Simulation summary

With PW91, we obtain for the (001) surface of rock-salt ZnO [Fm-3m] (19.2 Å film) (remark: doubtful: it includes the strain energy of another functional's geometry) a surface energy γ of 0.5 J/m2.